DFT results

| Crystal | Space group | System | Method | Resistivity from phonons at 300 K (in the basal plane) [μΩ cm] | Resistivity from phonons at 300 K (along c) [μΩ cm] | Electron-phonon coupling constant λ | Electrons' mean free path at 300 K [nm] |
|---|---|---|---|---|---|---|---|
| Cu₃YGe | P4mm | lattice fixed to that of YPt₃Ge | PBEsol | 61.53 | 60.35 | 1.224 | 2.079 |
| SnNiPtLa | R3m | - | r2SCAN | 18.25 | 74.97 | 0.470 | 6.373 |